MoSi<sub>2</sub>C<sub>3</sub> (P3m1, no. 156) | PBEsol | DOS near E<sub>F</sub> (about ±0.4 eV) 0.265 states/eV per atom